Simulation summary

At the PET-OMat-S (machine-learned potential) level, tetragonal ordered Mg0.2Hg0.8S0.2Te0.8 (space group I-4m2, no. 119) (at 4.5 GPa) (remark: without LO-TO splitting) shows a highest zone-center phonon of 290 cm⁻¹.
According to DFT (PBEsol), Sn3GeO8 (space group P-4m2) (at 2.5 GPa) has a volume of 13 Å³ per atom.
At the DFT (PBEsol) level, Mg3Mn2HgSe6 (space group P3m1) (remark: not the ground state) shows a formation energy of -0.7 eV per atom.
At the HSE06 hybrid DFT level, hexagonal ordered LaZn1.5Cd0.5 (space group P-6m2, no. 187) shows a formation energy of -0.4 eV per atom.
According to WC, trigonal CsGaSbH (space group P3m1, no. 156) has a volume of 28 Å³ per atom.
According to TM, dhcp gold has a density of states within about 0.2 eV of the Fermi level of 0.289 states/eV per atom and a mean Fermi velocity of 13.10 10⁵ m/s.
According to r2SCAN+D3(BJ)-ATM+SOC, tetragonal TiNb2Ga (space group P42/mmc, no. 131) has a density of states within about 0.2 eV of the Fermi level of 1.240 states/eV per atom.
At the r2SCAN meta-GGA level, tetragonal AgCuZnGeTe4 (space group I-4, no. 82) (+1.5% (001) biaxial strain) shows a calculated band gap of 0.0 eV.